First-principles data

Q: What does DFT-r2SCAN give for TaRe₂C₂ in P3̄m1, no. 164?
A: The ΔE_f is -0.07 eV/atom.

Q: What does r²SCAN+rVV10 give for Au3IrOF4 in P-1?
A: The maximum local magnetic moment is 0.86 μB, the μ_0M is 0.00 T, the absolute DOS spin polarization at E_F is 0.00 % and the energy advantage of parallel spin alignment over the best alternative arrangement is -14 meV per magnetic atom.

Q: What does DFT-HSE06 give for CuBe₂GaTe₄ in I4̄, no. 82?
A: The calculated smallest direct band-gap energy E_g,dir is 1.84 eV.

Q: What does r²SCAN+rVV10 give for Sc₂SnTe₅ in C2/m, no. 12?
A: The net spin moment is 0.00 μ_B/atom.

Task: estimate the DFT-r2SCAN result for MoFeBe in Imma, no. 74.
Answer: maximum local magnetic moment 2.20 μB, μ_0M 0.73 T, absolute DOS spin polarization at E_F 2 % and energy advantage of parallel spin alignment over the best alternative arrangement 42 meV per magnetic atom

Task: estimate the DFT-HSE06 result for AlV₂O₄ in I4₁/amd, no. 141.
Answer: HSE06-calculated average altermagnetic (AM) splitting of opposite-spin bands 0.228 eV

Task: estimate the DFT-HSE06 result for Pb₂NiSi₂O₇Br in P4bm, no. 100.
Answer: Young's modulus calculated with HSE06 121 GPa, shear modulus of elasticity 48.5 GPa, bulk modulus calculated with the HSE06 hybrid functional 78 GPa and polycrystalline Poisson's ratio 0.244

Task: estimate the DFT-r2SCAN result for a (110)-oriented surface of Mg₃Fe₁₂Ni₈B₆ in Fm3̄m, no. 225.
Answer: surface energy σ 2.28 J m-2

Q: What does r²SCAN+rVV10 give for Ca₃Pm₃Tl₂ON in P4mm, no. 99?
A: The density ρ is 7.01 g/cc, the decomposition energy (negative if stable) is -6 meV per atom and the total DOS at the Fermi energy is 0.03 per eV per atom.

Q: What does r²SCAN+rVV10 give for CrFe₃As₃ in C2/m, no. 12?
A: The maximum local magnetic moment is 3.01 μB, the μ_0M is 1.23 T, the absolute DOS spin polarization at E_F is 1 % and the energy advantage of parallel spin alignment over the best alternative arrangement is 16 meV per magnetic atom.

Task: estimate the AFQMC on cohesion (against r²SCAN) result for NaLiHgO₂ in P4/nmm, no. 129.
Answer: change in cohesive energy on going from DFT to auxiliary-field QMC -0.02 eV/atom

Q: What does DFT-HSE06 give for CsPdF4 in C2/c?
A: The calculated smallest direct band-gap energy E_g,dir is 2.50 eV.